Task: estimate the GLLB-SC result for ScAlN2 in P3m1 (-3.6% uniaxial strain along [11-20], other dimensions held).
Answer: mean electron effective mass 0.34 m_e

Q: What does r²SCAN give for Zn2Ge2AsP3 in C2 (remark: doubtful)?
A: The mean electron effective mass is 0.23 m_e.

Task: estimate the PBE result for Pb2SnSeTe2 in P-3m1, No. 164.
Answer: mean electron effective mass 0.13 m_e

Task: estimate the LDA result for Mg2NCl (magnesium nitride chloride) in R-3m, No. 166 (+4.5% shear strain between [11-20] and [1-100]).
Answer: mean electron effective mass 0.23 m_e

Task: estimate the PBE result for Al4As3Sb in Pmm2.
Answer: mean electron effective mass 0.16 m_e

Task: estimate the PBEsol result for HfZrGe2S8 in P2, No. 3 (remark: doubtful: it relaxed to a cell whose proportions differ from the given one's by over 8%).
Answer: mean electron effective mass 0.40 m_e

Task: estimate the GLLB-SC result for rhombohedral barium titanate in R3m, No. 160 (-1.2% biaxial strain in the (0001) plane).
Answer: mean electron effective mass 1.33 m_e
Experimentally, unstrained BaTiO3 (phase not stated) has an electron mass of 10 m_e (smallest effective mass, slightly oxygen-deficient).

Q: What does mBJ give for InScAl2O6 in I-42m?
A: The mean electron effective mass is 0.78 m_e.

Task: estimate the LDA (VWN) result for CaMg2Sb2 in P-3m1, No. 164.
Answer: mean electron effective mass 0.29 m_e

Task: estimate the PBE result for a sheet of GeSb2SeTe3.
Answer: mean electron effective mass 0.10 m_e

Q: What does PBE give for Rb2S3 (rubidium trisulfide) in Cmc2_1, No. 36 (+1% biaxial strain in the (100) plane)?
A: The mean electron effective mass is 0.67 m_e.

Task: estimate the r²SCAN result for YLiTi2O6 in Pmn21 (remark: doubtful).
Answer: mean electron effective mass 2.86 m_e

Task: estimate the r²SCAN result for Sc2TaNbO8 in I-4, No. 82.
Answer: mean electron effective mass 2.36 m_e

Task: estimate the PBEsol result for Na3AlCSe in Ima2, No. 46.
Answer: mean electron effective mass 0.17 m_e

Task: estimate the LDA result for Ga2AlBN4 in R3m.
Answer: mean electron effective mass 0.40 m_e

Task: estimate the PBE result for Zn6S5Se in P3m1, No. 156.
Answer: mean electron effective mass 0.16 m_e

Q: What does WC give for cubic BAs in F-43m?
A: The mean electron effective mass is 0.29 m_e.

Q: What does PBEsol give for Hf3SnO8 in Pmm2?
A: The mean electron effective mass is 0.45 m_e.

Task: estimate the PBEsol result for PbF2 in Fm-3m (-1.2% biaxial strain in the (001) plane).
Answer: mean electron effective mass 0.69 m_e

Task: estimate the PBEsol result for RbGaH4 in I-4m2 (+3% shear strain between [001] and [110]).
Answer: mean electron effective mass 0.38 m_e

Q: What does PBEsol give for ordered Sn0.2Si0.8C in R3m, No. 160 (+1.5% biaxial strain in the (0001) plane)?
A: The mean electron effective mass is 0.36 m_e.

Q: What does LDA give for HgZn5Se6 in Pm?
A: The mean electron effective mass is 0.07 m_e.

Q: What does GFN1-xTB (tight binding) give for Ti3SiO8 in C2/m (+1.6% biaxial strain in the (001) plane, other dimensions held) (remark: doubtful)?
A: The mean electron effective mass is 1.63 m_e.

Task: estimate the PBE result for Na2TaNbO6 in R3, No. 146.
Answer: mean electron effective mass 0.75 m_e